Computed values

Compound & Space group & Case & Theory & Remark & A(¹³C) principal value (smallest in magnitude) [MHz] & Intermediate-magnitude principal value of the ¹³C hyperfine tensor [MHz] & Largest-magnitude principal value of the ¹³C hyperfine tensor [MHz] & Core-polarization contribution to the ¹³C isotropic hyperfine coupling constant [MHz] \\
\hline
C & Fd-3m & Se on C's site, charge +1, spin 1/2, about Cs symmetry, nucleus: C with 3 C at 1.49 to 1.54 Å and 1 Se at 1.80 Å, 1.8 Å from the atom with the most spin, mean of 2 alike & HSE06 & - & 72.1 & 73.8 & 120 & -17.5 \\
4H-SiC & #186 & point defect Re_Si, 4H polytype, charge 0, spin 1/2, on the hexagonal site of Si, about Cs symmetry, nucleus: C with 3 Si at 1.88 Å and 1 Re at 2.00 Å, 2.0 Å from the atom with the most spin, mean of 3 alike & HSE06 & a mean over unlike nuclei or directions & -10.4 & -15.2 & -15.3 & 0.58 \\